DFT results

MgGeN2 [R3m] was studied in PW91 (remark: without LO-TO splitting), where its top optical phonon equals 776 cm⁻¹. Cd3Pd [Pm-3m] (+1.5% uniaxial deformation along [001]) was studied in vdW-DF2 (remark: without LO-TO splitting), where its top optical phonon equals 142 cm⁻¹. Pt2Rh [P-3m1] ((0001) in-plane biaxial strain of +1.5%) was studied in PBE (remark: without LO-TO splitting), where its top optical phonon equals 197 cm⁻¹. Mn4P [Pm-3m] was studied in PBE (remark: not the ground state; without LO-TO splitting), where its top optical phonon equals 549 cm⁻¹.